DFT results

CH₂CCH* dissociation into CH₂C* and CH* on the Al/Rh-terminated RhAl(110) surface by harmonic transition-state theory on r2SCAN+rVV10//rev-vdW-DF2 (remark: the same calculation in rev-vdW-DF2 missed its lab check on barriers) -> log10(k1/s⁻¹), forward step, T = 200 °C -6.5, log10(k1/s⁻¹), forward step, T = 300 °C -3.0, log10(k1/s⁻¹), forward step, T = 400 °C -0.6, log10 of the reverse rate coefficient in s⁻¹ per surface site at 300 °C, for unit coverages of the reacting species 6.9
gaseous Si(NH2)3(OSi(OCH3)2(CH2CH2CH3)) by ωB97X-D3(BJ) -> magnitude of the dipole moment 1.41 D
AlN(10-10), with one F on each top Al and one H on each top N, band of the N-H stretch of weakly hydrogen-bonded NH bonded to three Al (6 modes per cell), 0.9 nm² surface cell by DFT (PBEsol) (remark: not checked against measurements; rough, from few k-points) -> absolute IR intensity A per cell (E ∥ surface, both directions summed) 350 km/mol
gas-phase dissociative ionization e⁻ + SeH(iPr) → Se(iPr)⁺ + H + 2 e⁻ by ωB97M-V//ωB97X-D3(BJ) (remark: not checked against measurements) -> 0 K thermochemical threshold energy 11.71 eV